First-principles data

HSE06 predicts that the (10-10) SrLa2 surface (space group P-3m1) (16.4 Å film) has an E_vac − E_F of 2.64 eV.
r2SCAN gives the (001) V5Se2S2 surface (space group C2/m) (19.3 Å film) an E_vac − E_F of 3.72 eV.
HSE06 gives the (100) surface of CuClI (space group P-1) (16.2 Å film) an E_vac − E_F of 6.52 eV.
r2SCAN+SOC gives the (100) Mg2YAu surface (space group Cmcm) (10.9 Å film) an E_vac − E_F of 3.56 eV.